Computed values

[HSEsol] InSb: zone-center transverse-optic mode frequency ωTO = 183 cm-1; vs measured: zone-centre TO phonon 22.6 meV (zincblende, Raman spectroscopy)
[r²SCAN+rVV10] rutile ZnF2 (remark: the highest polar mode's): zone-center transverse-optic mode frequency ωTO = 401 cm-1